Relaxed structures from a DFT study of the aqueous cleavage of the Si-O bond of Si(OSiH3)(OH)2-OSiH3 (a cluster model of SiO2) by water; 4 further explicit waters

They can include metastable forms and fragments. Learned potentials proposed many of the starting structures.

The reactants' complex (18 H, 9 O and 3 Si atoms, singlet), relaxed in B3LYP-D4 in a continuum of water:
30
pbc="F F F"
O 0.524 1.384 -0.775
Si -0.762 1.002 0.153
O -0.883 -0.612 0.385
O -0.668 1.692 1.615
Si -0.727 1.608 3.257
O -2.065 1.594 -0.61
Si -3.115 1.527 -1.876
O 0.515 0.034 -3.238
O 2.352 -2.215 0.12
O 2.908 0.452 -0.13
O 0.738 -1.824 2.28
O 0.106 -2.136 -1.538
H 1.432 1.061 -0.494
H -0.585 -1.215 -0.364
H -1.523 0.431 3.679
H -1.36 2.848 3.761
H 0.65 1.497 3.793
H -4.1 2.619 -1.709
H -2.38 1.702 -3.152
H -3.81 0.217 -1.884
H 0.501 0.641 -2.465
H -0.266 0.275 -3.759
H 1.849 -2.219 0.975
H 3.047 -2.884 0.21
H 2.797 -0.526 -0.024
H 3.228 0.767 0.729
H 0.057 -1.409 1.703
H 0.293 -2.576 2.698
H 0.272 -1.463 -2.24
H 0.975 -2.27 -1.097

The products' complex (18 H, 9 O and 3 Si atoms, singlet), relaxed in B3LYP-D4 in a continuum of water:
30
pbc="F F F"
O -0.354 -1.235 -1.81
Si 0.188 0.29 -2.015
O 1.781 0.403 -1.699
O -0.626 1.295 -1.03
Si -1.957 2.165 -0.614
O 2.142 0.734 0.95
Si 1.499 2.103 1.629
O -1.397 -0.905 2.073
O -0.048 0.65 -3.596
O 1.221 -3.075 -0.514
O 1.248 -1.626 1.75
O -2.515 -1.469 -0.336
H -1.204 -1.365 -1.288
H 2.02 0.514 -0.743
H -2.5 1.65 0.662
H -2.987 2.056 -1.676
H -1.562 3.583 -0.446
H 0.075 1.898 1.993
H 2.251 2.483 2.852
H 1.621 3.18 0.621
H -1.387 0.059 2.179
H 2.087 -3.133 -0.945
H 0.331 1.472 -3.943
H -0.446 -1.161 2.003
H -2.154 -1.292 0.573
H 0.701 -2.443 -1.066
H 1.699 -2.09 2.471
H 1.861 -0.156 1.312
H 1.299 -2.225 0.954
H -2.886 -2.364 -0.298

An intermediate (18 H, 9 O and 3 Si atoms, singlet), relaxed in B3LYP-D4 in a continuum of water:
30
pbc="F F F"
O 1.068 1.2 -1.936
Si -0.122 0.984 -0.787
O -1.129 -0.361 -0.854
O -0.1 1.851 0.627
Si 0.881 2.522 1.754
O -1.266 2.014 -1.568
Si -1.955 3.424 -1.11
O 1.177 -0.18 0.02
O 0.482 -4.226 -0.594
O -1.307 -2.583 0.674
O 0.522 -1.387 2.29
O 2.006 -2.157 -1.497
H 0.778 1.78 -2.655
H -1.985 -0.149 -1.256
H 2.171 2.936 1.148
H 1.149 1.563 2.854
H 0.195 3.713 2.31
H -2.781 3.916 -2.242
H -2.841 3.26 0.072
H -0.942 4.465 -0.788
H 0.933 -0.596 0.899
H 1.526 -0.923 -0.564
H 0.929 -4.765 0.077
H -0.208 -3.72 -0.099
H -2.236 -2.814 0.828
H -1.311 -1.777 0.095
H 0.145 -0.78 2.945
H -0.243 -1.885 1.917
H 1.517 -2.959 -1.176
H 2.946 -2.364 -1.382

An intermediate (18 H, 9 O and 3 Si atoms, singlet), relaxed in B3LYP-D4 in a continuum of water:
30
pbc="F F F"
O -2.116 2.001 -0.159
Si -1.016 0.732 -0.071
O -1.316 -0.536 1.02
O -1.81 -0.188 -1.311
Si -1.557 -0.631 -2.852
O -0.146 1.611 1.241
Si -0.391 3.066 1.946
O 2.191 -1.108 -1.665
O 0.406 0.801 -1.005
O 2.003 -2.064 0.702
O 1.834 0.031 2.178
O -0.379 -2.994 0.638
H -2.8 1.858 -0.828
H -1.02 -0.327 1.918
H -2.789 -1.289 -3.364
H -0.438 -1.604 -2.987
H -1.257 0.527 -3.738
H 0.681 3.254 2.959
H -0.304 4.192 0.978
H -1.699 3.151 2.647
H 1.476 -0.429 -1.547
H 2.146 -1.728 -0.26
H 1.074 1.366 -0.589
H 1.852 -1.727 -2.33
H -0.591 -3.324 -0.249
H 1.067 -2.499 0.694
H 2.662 0.535 2.177
H 1.136 0.659 1.843
H 1.943 -1.224 1.297
H -0.841 -2.113 0.717

An intermediate (18 H, 9 O and 3 Si atoms, singlet), relaxed in B3LYP-D4 in a continuum of water:
30
pbc="F F F"
O -2.309 1.084 1.222
Si -1.425 -0.114 0.475
O -1.029 -1.488 1.327
O -2.696 -0.798 -0.427
Si -3.149 -0.849 -1.996
O 0.04 0.704 1.642
Si 0.041 2.237 2.32
O 3.064 -0.721 -0.736
O -0.487 0.288 -0.833
O 0.937 -1.727 -2.077
O 2.218 -0.653 1.836
O 1.822 1.748 -0.742
H -3.221 1.153 0.904
H -1.546 -2.255 1.039
H -4.484 -1.496 -2.068
H -2.199 -1.641 -2.818
H -3.254 0.513 -2.583
H -0.871 2.296 3.482
H 1.432 2.473 2.776
H -0.333 3.247 1.31
H 2.589 -0.758 0.922
H 0.62 -2.585 -1.757
H 0.31 0.862 -0.712
H 3.931 -1.027 -1.041
H 2.418 0.966 -0.799
H 2.383 -1.202 -1.276
H 0.327 -1.064 -1.675
H 0.894 0.149 1.719
H 2.039 -1.553 2.148
H 1.936 2.211 -1.586
